Calculated properties

PBEsol run on BaMo2O4 (space group I41/amd, No. 141), on the lattice of CaMo2O4 (remark: without LO-TO splitting) finished: highest Γ-point phonon frequency = 698 cm⁻¹
PBEsol run on Au3NbSe2Te2 (space group Cmm2, No. 35), on the lattice of Ag3NbSe2Te2 (remark: without LO-TO splitting) finished: highest Γ-point phonon frequency = 273 cm⁻¹
HSE06+D3(BJ) run on BiN2F5 (space group Immm, No. 71), +2.4% shear strain between [010] and [100] (remark: doubtful: the cell may not be fully relaxed; without LO-TO splitting) finished: highest Γ-point phonon frequency = 2476 cm⁻¹
r2SCAN run on Rb2Li4PSb (space group Pmm2, No. 25) (remark: without LO-TO splitting) finished: highest Γ-point phonon frequency = 455 cm⁻¹
rev-vdW-DF2 run on AsSeI (space group P21/m, No. 11) (remark: without LO-TO splitting) finished: highest Γ-point phonon frequency = 237 cm⁻¹
LDA run on Zn2Si (space group Fm-3m, No. 225) (remark: without LO-TO splitting) finished: highest Γ-point phonon frequency = 257 cm⁻¹
r2SCAN run on ZnTeO4 (space group P2/c, No. 13), +2.4% biaxial strain in the (010) plane (remark: without LO-TO splitting) finished: highest Γ-point phonon frequency = 761 cm⁻¹
PET-OMat-S (machine-learned potential) run on CdSnZn2Te4 (space group C2/m), +1% biaxial strain in the (010) plane (remark: without LO-TO splitting) finished: highest Γ-point phonon frequency = 136 cm⁻¹
r2SCAN+D3(BJ) run on LaH2Br (space group R-3m, No. 166), at 6 GPa (remark: without LO-TO splitting) finished: highest Γ-point phonon frequency = 1202 cm⁻¹
PBEsol run on Sc2PdAl6 (space group P-3m1) (remark: without LO-TO splitting) finished: highest Γ-point phonon frequency = 381 cm⁻¹
MACE-MPA-0 (machine-learned potential) run on Au7Sn (space group Fm-3m, No. 225) (remark: without LO-TO splitting) finished: highest Γ-point phonon frequency = 122 cm⁻¹
r2SCAN run on Cu8Co (space group I4/mmm), on the lattice of Cu8Al (remark: without LO-TO splitting) finished: highest Γ-point phonon frequency = 230 cm⁻¹
LDA run on In3GaBi4 (space group P-4m2, No. 115) (remark: without LO-TO splitting) finished: highest Γ-point phonon frequency = 179 cm⁻¹
HSE06+D3(BJ) run on AuYTe2 (space group R3m, No. 160) (remark: without LO-TO splitting) finished: highest Γ-point phonon frequency = 231 cm⁻¹
r2SCAN+D3(BJ) run on Mg2CdZnO4 (space group I-42m, No. 121), +1.6% biaxial strain in the (001) plane (remark: without LO-TO splitting) finished: highest Γ-point phonon frequency = 534 cm⁻¹
PBEsol run on InB3N2As2 (space group P3m1, No. 156) (remark: without LO-TO splitting) finished: highest Γ-point phonon frequency = 958 cm⁻¹
MACE-MPA-0+D3(BJ) (machine-learned potential) run on PbCl4 (space group C2/c, No. 15) (remark: without LO-TO splitting) finished: highest Γ-point phonon frequency = 319 cm⁻¹
r2SCAN run on Zr3AgZn2 (space group P4/mmm, No. 123), -1.6% biaxial strain in the (001) plane (remark: without LO-TO splitting) finished: highest Γ-point phonon frequency = 189 cm⁻¹
PBEsol run on TaMo2N (space group C2/m, No. 12), on the lattice of TaV2N (remark: without LO-TO splitting) finished: highest Γ-point phonon frequency = 850 cm⁻¹
PBEsol run on Hg2Cd2Se3Te (space group Pm, No. 6) (remark: without LO-TO splitting) finished: highest Γ-point phonon frequency = 186 cm⁻¹
r2SCAN run on Sr2FeTaO6 (space group Fm-3m, No. 225) (remark: not the ground state; without LO-TO splitting) finished: highest Γ-point phonon frequency = 861 cm⁻¹
rVV10 run on Ta2MoSe4Te2 (space group P3m1, No. 156), -1.2% uniaxial strain along [11-20] (remark: without LO-TO splitting) finished: highest Γ-point phonon frequency = 273 cm⁻¹
PBEsol run on Cd2Zn3O5 (space group Cm), +2.4% uniaxial strain along [100] (remark: without LO-TO splitting) finished: highest Γ-point phonon frequency = 521 cm⁻¹
r2SCAN run on Hg6S3SeTe2 (space group P3m1, No. 156) (remark: without LO-TO splitting) finished: highest Γ-point phonon frequency = 268 cm⁻¹